* interstitial H in amorphous In2O3 (in cells of 150 atoms), charge -1, with H bonded to In at 2.00 Å, In at 2.09 Å, and 2.36 Å from the nearest O: r2SCAN (remark: a learned potential made the glass; this method's wavenumbers just missed their lab check) highest H vibrational frequency in the harmonic approximation 1079 cm-1, net Bader charge of H -0.47 e
* H interstitial in amorphous Sn-Zn-O (Sn:Zn = 1:2), Zn–H–Sn bridge in charge state -1, Zn–H 1.75 Å, H–Sn 1.97 Å, min. H···O separation 2.69 Å: r2SCAN (remark: a learned potential made the glass; this method's wavenumbers just missed their lab check) highest H vibrational frequency in the harmonic approximation 1232 cm-1, net Bader charge of H -0.44 e